According to DFT (r2SCAN), ScWN3 [Pmc21] (remark: without LO-TO splitting) has a highest phonon wavenumber at q = 0 (without LO–TO splitting) of 936 1/cm.
At the PBEsol+DMFT level, Au8Mn3Cu [C2/m, no. 12] shows a maximum long-time d-shell magnetic moment in the paramagnetic phase of 3.911 μB and a maximum instantaneous local moment of a d shell of 3.994 μB.
According to DFT (r2SCAN), LaMnGa [P4/nmm, no. 129] (remark: not the ground state; doubtful) has a mean atomic volume of 23.7 Å³/atom.
According to AM05+SOC, lanthanum aluminum germanide [P-6m2, no. 187] has a ΔHf of -0.71 eV per atom.
At the DFT (r2SCAN) level, Cu2MnSiSe4 [I-42m, no. 121] (with the lattice vectors of Cu2CdSiSe4) shows a net magnetic moment μ of 0.62 μ_B/atom.
According to hybrid DFT (HSE06), Rb2KTeH [P4/mmm, no. 123] has a calculated lowest direct bandgap of 3.477 eV.
At the PET-MAD-S 1.6 (machine-learned potential) level, Ag4Sn [C2/m, no. 12] (remark: doubtful) shows a ΔHf of 0.03 eV per atom.
At the SOGGA level, Hg2Cd4SeTe5 [P3m1, no. 156] shows a bulk elastic modulus of 44 GPa.